First-principles data

(001)-oriented Ba<sub>2</sub>P surface [#227], 9.8 Å film by PET-OMAD-S (machine-learned potential) → surface energy per unit area 0.23 J/m²
SrZnBiH [P3m1], (11-20) surface, 6.7 Å film by GGA-PBEsol → surface energy per unit area 0.61 J/m²
(100)-oriented Nb<sub>8</sub>Pt surface [#139], 9.7 Å film by SevenNet-l3i5 (machine-learned potential) → surface energy per unit area 2.23 J/m²
(11-20)-oriented SrAl surface [#166], 11.2 Å film by GGA-PBEsol → surface energy per unit area 0.73 J/m²